{"formula": "a-SiO₂ terminated by OH at an areal density of 4.1 nm⁻²", "case": "band of the Si-O stretch of OH bonded to Si (mixed with the bend of OH bonded to Si; the highest in wavenumber of 3 such; one mode per cell) at the reacting site after the step O-H* + HfCl4 → O-HfCl3* + HCl, 1.5 nm² supercell", "xc": "PBEsol", "remark": "one small patch, and a learned potential made the glass; the product may have lower forms", "mean length of the bonds involved in the stretch [Å]": 1.599}
{"formula": "clean Si(001)-2×1", "case": "band of the Ge-Si stretch of SiH bonded to two Cl and Ge (one mode per cell) at the reacting site after the step SiH2Cl2(g) → SiHCl2* + H* (at the two atoms of one dimer (bare Ge and bare Ge)), 2.4 nm² cell", "xc": "r²SCAN+rVV10", "remark": "the product may have lower forms", "mean length of the bonds involved in the stretch [Å]": 2.357, "bond-projected interatomic force constant in Cartesian coordinates [eV/Å²]": 9.3, "assigned motion's contribution to the vibrational band [%]": 67}